First-principles data

TASK gives AgAsF4 [P4/mmm] an effective mass of electrons of 0.55 m_0.
PET-MAD-S 1.6 (machine-learned potential) predicts that cubic TiIrCu4 [F-43m] has a longitudinal wave velocity of the polycrystalline aggregate of 5.237 km/s, an isotropic aggregate VS of 2.833 km/s and a Debye temperature ΘD from the average sound velocity of 406.1 K.